When H atom transfer from adsorbed CH<sub>2</sub>OH to the Al-terminated NiAl(100) surface, leaving CHOH* is calculated with r2SCAN+rVV10//rev-vdW-DF2 (remark: the same calculation in rev-vdW-DF2 missed its lab check), the reaction barrier measured from the adsorbed reactant is 1.68 eV.
We ran HSE06 hybrid DFT on a Fe interstitial in zinc-blende gallium(III) arsenide (charge +2, spin 2, about C3v symmetry, nucleus: Fe with 4 As at 2.48 to 2.61 Å and 6 Ga at 2.86 to 3.00 Å, part of the defect and with the most spin) (remark: transition-metal guests' couplings missed their lab check; the orbital term is left out, and may be large) and found that its ⁵⁷Fe hyperfine coupling constant A<sub>1</sub> (principal values A<sub>1</sub>, A<sub>2</sub>, A<sub>3</sub> in order of increasing magnitude) is -7.59 MHz, its principal component of the ⁵⁷Fe hyperfine tensor (second largest in magnitude) is -7.59 MHz, its largest-magnitude principal value of the ⁵⁷Fe hyperfine tensor is -20.9 MHz and its core-polarization contribution to the ⁵⁷Fe isotropic hyperfine coupling constant is -28.0 MHz.
When the reaction CHCHCHCHCH* + O* → CHCHCCHCH* + OH* on the Rh(100) surface is calculated with rev-vdW-DF2 (remark: this method missed its lab check), the transition-state energy relative to the separately adsorbed reactants is 1.28 eV.
We ran r2SCAN+rVV10//rev-vdW-DF2 on the elementary step HI* → H* + I* on the (111) surface of NiSi terminated by both Ni and Si, pre-covered with 6.0 I per nm² (simulation cell of 1.16 nm² in the surface plane) (remark: the same calculation in rev-vdW-DF2 missed its lab check on clean surfaces' barriers; the clean surface was searched harder than the layer; the clean surface's value is doubtful) and found that its E<sub>TS</sub>(covered) − E<sub>TS</sub>(clean), both relative to the gas phase is 0.80 eV.
We ran a mean-field microkinetic model on r2SCAN+rVV10//rev-vdW-DF2 (worse than guessing on published processes) on thermal ALD of Pt on Pt(111) from Pt(CH3)3Cp, then O2, then H2 (doses: 10 Pa for 2 s then 100 Pa for 10 s then 100 Pa for 10 s, with 5 s purges) (remark: this model missed its lab check; the precursor already loosens a ligand as it lands; the model has no sink for the precursor's carbon, so any that stays limits growth; no sign that the precursor is stable) and found that its maximum ALD window temperature in a 50–400 °C scan is 400 °C.
When carbon at an interstitial site near the interface of nitrided SiO<sub>2</sub> with the polar basal faces of 4H-SiC (0.6 Å into the amorphous SiO2 from interface 2, the C face, (000-1), of 4H-SiC against nitrided SiO2, bonded to 1 N + 1 O + 1 Si at charge +2, bonded to 1 N + 1 O + 2 Si at charge -2) is calculated with r2SCAN meta-GGA (remark: one site in one model; includes a wider rearrangement of the stack; its depth differs with its charge; the same calculation in HSE06 missed its lab check), the spacing of the (q/q−1) and (q+1/q) charge transition levels, U_eff = ε(q/q−1) − ε(q+1/q), at q = +1 is -0.67 eV and the spacing of the (q/q−1) and (q+1/q) charge transition levels, U_eff = ε(q/q−1) − ε(q+1/q), at q = 0 is 3.41 eV.
We ran rev-vdW-DF2 with spin-orbit coupling on a bilayer of MoSiGeN4 (N-Si-N-Mo-N-Ge-N from the bottom) on MoSi2N4 in AbBcBbA BcCaCcB stacking (stacking order: bottom → top, anions: uppercase, in-plane lattices: strained to match) (remark: not checked against measurements) and found that its E<sub>v</sub>(Γ) vs. top-surface vacuum level is -5.911 eV, its proportion of the valence-band-edge state localised in layer 1 from the bottom is 93 %, its proportion of the valence-band-edge state localised in layer 2 from the bottom is 7 %, its conduction band minimum at K relative to the top vacuum level is -4.519 eV, its layer-projected weight of the conduction band minimum (CBM) on layer 1 from the bottom is 0.00 % and its layer-projected weight of the conduction band minimum (CBM) on layer 2 from the bottom is 100 %.
We ran r2SCAN on HSE06 geometries on Ir on In's site in bixbyite In2O3 (Ia-3) (charge +2, spin 1, on the In site with 6 O at a mean 2.18 Å, about Ci symmetry, nucleus: O with 1 Ir at 2.01 Å and 3 In at 2.23 to 2.28 Å, 2.01 Å from the atom with the most spin, mean of 2 alike) and found that its ¹⁷O NQCC is -4.93 MHz and its Voronoi spin population of the atom is 0.041 electrons.
We ran optB86b-vdW on r2SCAN geometries on dissolved Na in ZrC (Fm-3m) (rich limits set by the pure elements or spontaneous vacancies, ignoring other compounds) (remark: the same calculation in r2SCAN missed its lab check) and found that its equilibrium activation energy Q for diffusion via Zr vacancies in the Zr-rich limit, measured from its lowest-energy site is 10.28 eV and its activation energy for Zr-vacancy-mediated diffusion at equilibrium under C-rich conditions, referenced to the most stable site is 9.09 eV.
We ran HSE06-D3(BJ)//r2SCAN+rVV10 on the etch step (*CH2)SiF2(CH3) + HF(g) + NH3(g) → *CH3 + NH3(g) + SiF3(CH3)(g) (HF breaking the last Si-C back bond, with NH3 as the proton's relay) on α-cristobalite SiO<sub>2</sub> cut along the (101) plane and hydroxylated to 4.9 Q³ Si–OH groups per nm² (periodic slab with a lateral area of 1.63 nm²) (remark: r2SCAN+rVV10 missed its lab check on barriers; a higher saddle may lie on the way; a proton is already shared or passed in the adsorbed state; the saddle covers only a later part of the step) and found that its activation barrier relative to the adsorbed reactants is 1.79 eV.
We ran r2SCAN with HSE06 band edges on a K interstitial in cubic gallium(III) phosphide (using elemental reference phases for the atomic chemical potentials) (remark: a lower state may be missing; not checked against measurements) and found that its formation energy ΔE<sub>f</sub> with the Fermi level at the center of the bandgap is 3.66 eV and its stable charge state q at midgap E<sub>F</sub> is 1 e.
When the reaction Al-O + H2 → Al-H + H-O of one molecule with one Al-O bond in HfAl<sub>2</sub>O<sub>5</sub> glass (local environment of one typical 1.79 Å bond: 4 O around the attacked Al, 2 Al and 2 Hf around the departing O, with angles of 107°, 109° and 110° to the bond at the latter) is calculated with PBE0-D3(BJ) on r2SCAN+rVV10 geometries (remark: not checked against measurements; a learned potential made the glass; other bonds change too; the search is unsure in glasses with a metal), the encounter complex energy relative to the infinitely separated molecule and glass is 1.52 eV.
We ran RPBE on diffusion of P along the boundary of a Σ7 (321)[-111] symmetric tilt bicrystal of fcc Ir (remark: the same calculation in r2SCAN missed its lab check) and found that its Q along [-111] (formation + migration) is 1.58 eV, its Q along [1-45] (formation + migration) is 2.21 eV, its activation energy difference relative to bulk diffusion, along the easiest direction is -0.47 eV and its Q<sub>gb</sub>,min − Q<sub>bulk</sub> + E<sub>seg</sub> is -2.29 eV.
When a free-standing 0.44 nm thick (10-10) film of Pt2Al3 (P-3m1) (4 atomic layers, both faces Al-terminated) is calculated with r2SCAN meta-GGA (remark: this method missed its lab check on elements' work functions), the electron work function is 4.09 eV.
When the recoil ejection of SiBr from the surface of surface obtained by adding 0.8 HBr units per nm² to clean Si(100) with p(2×2) dimer buckling (single 17.86 eV recoil event, entire SiBr fragment knocked perpendicularly away from the surface, initially held by 3 Si–Si bonds with its Si atom 2.09 Å lower than the highest atom, lateral cell area 1.18 nm², 0 K) is calculated with r2SCAN molecular dynamics, the net restoring force F acting on the recoiling SiBr at 74.77 fs is 1.69 eV/Å, the net restoring force F acting on the recoiling SiBr at 89.33 fs is 1.11 eV/Å, the net restoring force F acting on the recoiling SiBr at 102.41 fs is 0.78 eV/Å and the net restoring force F acting on the recoiling SiBr at 115.61 fs is 0.61 eV/Å.
We ran RPBE at r2SCAN's lattice on Si on Sb's site next to a vacancy of Sb in zinc-blende GaSb (F-43m) (charge 0, C1 symmetry, local vibrational mode: the 2nd highest of 3) and found that its harmonic wavenumber for a supercell of 64 lattice sites with single-k-point sampling is 367 cm⁻¹.
We ran r2SCAN meta-GGA on an H atom (neighbours Ga at 1.61 Å (which has 3 O), Zn at 1.91 Å (3 O); nearest O at 2.62 and 2.70 Å) at an O vacancy holding one H (charge +1; as H on metal; the missing O was bonded to 2 Ga and 1 Zn; nearest metals Ga at 2.1 Å, Zn at 2.3 Å, Ga at 2.4 Å, Ga at 3.0 Å and Zn at 3.2 Å) in a-Ga-Zn-O (cation ratio Ga:Zn = 1:2) (remark: such values missed their lab check, which had only other elements; a learned potential made the glass; includes a lasting rearrangement of the glass) and found that its C_Q(²H) is 0.056 MHz and its asymmetry parameter of the nuclear quadrupole interaction is 0.51.
When a Ga atom (bonded to 4 O; 3.84 Å from the defect) at an O vacancy (charge +2; the missing O was bonded to 1 In and 2 Ga; nearest metals Ga at 2.1 Å, Ga at 2.4 Å, In at 2.5 Å, Ga at 3.6 Å and Ga at 3.6 Å) in a-In-Ga-O (cation ratio In:Ga = 1:5) is calculated with LAK on r2SCAN geometries (remark: such values missed their lab check; a learned potential made the glass; includes a lasting rearrangement of the glass; the sign means little, as η is near 1), the ⁷¹Ga quadrupolar coupling constant C_Q is -15.4 MHz.
When an ordered monolayer of the carboxylic acid C13H26O2 (R-COOH → RCOO* + H*, R = dodecyl, H* on a surface anion) on unpassivated (010) face of β-Ga<sub>2</sub>O<sub>3</sub> (1-molecule cell, 1.46 molecules/nm²) is calculated with rev-vdW-DF2 (remark: this kind of calculation missed its lab check; such tilts were far too large), the θ<sub>tilt</sub> of the chains (vs surface normal) is 90 degrees.
We ran r2SCAN meta-GGA on cubic InAs (indium(III) arsenide) (F-43m, No. 216) (one-dimensional strain normal to (111), laterally clamped) and found that its Cauchy stress at 18% tensile strain is 9.68 GPa.
We ran r2SCAN with a full core hole on an O atom (neighbours Ga at 1.85 Å (which has 3 O), Zn at 1.93 Å (5 O), In at 2.07 Å (5 O); 2.33 Å from the defect) at an O vacancy (charge 0; the missing O was bonded to 1 In and 2 Ga; nearest metals Ga at 1.1 Å, Ga at 1.7 Å, In at 2.6 Å, In at 3.0 Å and Zn at 3.3 Å) in amorphous In-Ga-Zn oxide (In:Ga:Zn = 2:1:1) (1 eV broadening, energy scale calibrated to ZnO's measured peak) (remark: such values missed their lab check; a learned potential made the glass) and found that its 5th peak energy in O K-XANES (of 5 peaks) is 545.3 eV.
We ran r2SCAN meta-GGA on an O atom (bonded to 3 Ga; 2.94 Å from the defect) at an O vacancy with one H 4.1 Å away (charge -1; as H on metal; the missing O was bonded to 2 Ga and 1 Zn; the metals nearest to the vacant site are Zn at 1.3 Å, Ga at 1.4 Å, Ga at 2.5 Å, Ga at 3.3 Å and Ga at 3.7 Å) in a-Ga-Zn-O (cation ratio Ga:Zn = 2:1) (remark: such values missed their lab check; a learned potential made the glass; metals trap two of the electrons; includes a lasting rearrangement of the glass) and found that its NQCC C_Q for ¹⁷O is 5.43 MHz and its asymmetry parameter of the nuclear quadrupole interaction is 0.44.
When an isolated Pt adatom at the B-type step (triangular microfacet) on Au(111) is calculated with GGA-PBEsol (remark: the same calculation in r2SCAN+rVV10 missed its lab check on metal adatoms; the adatom is metastable, as it's lower once it enters or rearranges the surface), the adsorption energy at the step foot, relative to the free atom (negative = bound) is -5.274 eV.
When gaseous Co(EtCp)H (name: (ethylcyclopentadienyl)hydridocobalt) is calculated with G0W0@ωB97X-D3(BJ)//ωB97X-D3(BJ) (remark: not checked against measurements), the binding energy of the occupied level numbered 1 from the HOMO, degenerate sets counted once is 8.2 eV, the binding energy of the occupied level numbered 2 from the HOMO, degenerate sets counted once is 8.5 eV, the binding energy of the occupied level numbered 3 from the HOMO, degenerate sets counted once is 8.8 eV, the binding energy of the occupied level numbered 4 from the HOMO, degenerate sets counted once is 9.2 eV, the binding energy of the occupied level numbered 5 from the HOMO, degenerate sets counted once is 9.5 eV and the binding energy of the occupied level numbered 6 from the HOMO, degenerate sets counted once is 9.6 eV.
We ran HSE06 on r2SCAN geometries on a recoiling As atom in InGaAs2 (CuAu-ordered zinc blende structure, bonded to 2 Ga and 2 In, 144-atom cell at 0 K, kicked along [1 -0.47 -0.69], 56° from pointing at a bonded neighbour, on a line that passes 1.2 Å from the In atom 4.8 Å ahead, one trajectory after a recoil of 13.1 eV) (remark: not checked against measurements) and found that its maximum potential energy along the trajectory relative to the perfect crystal is 10.49 eV.
We ran r2SCAN meta-GGA on cubic SrTiO<sub>3</sub> (Pm-3m) with H at 2.08% of the O positions and a dopant density of 1.0 × 10²¹ /cm³ (periodic dopants in the neutral charge state, lattice vectors of the r2SCAN-relaxed undoped host, spin-orbit effects omitted) (remark: the same calculation in HSE06 missed its lab check) and found that its ε<sub>F</sub> − ε<sub>v</sub> is 2.578 eV, its optical (conductivity) effective mass of electrons is 0.775 m₀ and its bare plasma energy is 1.37 eV.
We ran r2SCAN meta-GGA on Ag-doped Σ3 (111)[1-10] symmetric tilt grain boundary in bcc W (most favorable segregation site, 1 solute per 0.70 nm²) and found that its shortest Ag-W distance from the solute is 2.90 angstrom, its Bader charge of the Ag solute is -0.43 e and its Voronoi atomic volume of segregated Ag is 19.4 Å³.
When an antiparallel bilayer of PtS2 on GaS sliding from AbbA BaC to AbbA CbA stacking (sites lettered from the bottom, anions in capitals, strained to a common lattice) is calculated with rev-vdW-DF2 (remark: not checked against measurements; this method probably binds layers somewhat too strongly), the interlayer binding energy (in AbbA CbA stacking) is 17.77 meV/Å², the sliding energy barrier out of the AbbA CbA stacking is 21.63 meV per unit cell, the sliding barrier per area (out of AbbA CbA stacking) is 1.956 meV/Å² and the sliding barrier out of AbbA BaC stacking is 12.31 meV per unit cell.
We ran HSE06 hybrid DFT on Ge on Si's site near the interface of SiO2 on Si0.75Ge0.25(001) strained to Si (d = 5.8 Å from interface 1 into a-SiO<sub>2</sub>, local coordination 4 × O) (remark: one site in one model) and found that its total spin magnetic moment (q = 0) is 0.00 μ_B, its nearest-neighbour distance of the Ge atom (Ge–O), q = 0 is 1.725 angstrom and its IAO atomic charge of Ge for the defect in charge state 0 is 1.72 e.
We ran PBEsol on HSE06 geometries on a pair made of F replacing O and B replacing Si in hafnon (hafnium orthosilicate) (charge +1, spin 1/2, about Cs symmetry, nucleus: F with 2 Hf at 2.10 to 2.23 Å, 1 B at 2.23 Å and 1 O at 2.39 Å, part of the defect, 2.42 Å from the atom with the most spin) (remark: in a test radical the isotropic part was over 25% off the all-electron value) and found that its Fermi contact hyperfine constant for ¹⁹F is -12.8 MHz and its ¹⁹F axial hyperfine parameter (A∥ − a<sub>iso</sub>)/2 is -2.29 MHz.
When (10-10) cleavage through a layer of substitutional P on N sites in hexagonal GaN (gallium(III) nitride) (P6<sub>3</sub>mc, No. 186) (WZ structure, 1 P per 4 primitive 2D cells (1.51 per nm²), cell charge q = 0, layer spacing at the cut 1.84 Å, Ga and N outermost on each face, P in the still intact crystal) is calculated with r2SCAN meta-GGA, the net Bader charge of phosphorus is -1.07 e, the nearest P–Ga separation is 2.204 angstrom and the elongation along the sheet normal is 0.12 angstrom.
We ran r2SCAN+rVV10 on the band of the C-H stretch of CH bonded to Al and two C (mixed with the C-H stretch of CH bonded to two C; one mode per cell) at the reacting site after the step RuCp2 → Ru(C5H5)* + C5H5* on uncovered (111) face of aluminum (lateral cell size 1.1 nm²) (remark: the product may have lower forms) and found that its mean bond length ⟨r⟩ of the stretching bonds is 1.085 angstrom and its Cartesian IFC between the bonded atoms in the bond direction is 32.3 eV/Å².